DFT results

[HSE06 hybrid DFT] substitutional N on the O site near the interface of SiO2 on the polar faces of GaN, interface 2, GaN (000-1) (N face)/amorphous SiO2, d = 1.2 Å into the SiO2, site bonded to 2 Si atoms (remark: one site in one model; shallow levels aren't counted; includes a wider rearrangement of the stack): equilibrium charge state with E_F = E_VBM of GaN = 2 e, stable charge state for the Fermi level at the GaN conduction band minimum = -1 e